Computed values

Q: What does HSE06 on r2SCAN geometries give for a Zn atom (bonded to 4 O; 3.91 Å from the defect) at an O vacancy (charge 0; the missing O was bonded to 3 Ga; nearest metals Ga at 1.5 Å, Ga at 1.7 Å, Ga at 2.3 Å, Ga at 3.1 Å and Zn at 3.1 Å) in amorphous In-Ga-Zn-O (In:Ga:Zn = 1:4:1) (remark: such values missed their lab check; a learned potential made the glass)?
A: The C_Q(⁶⁷Zn) is 45.3 MHz.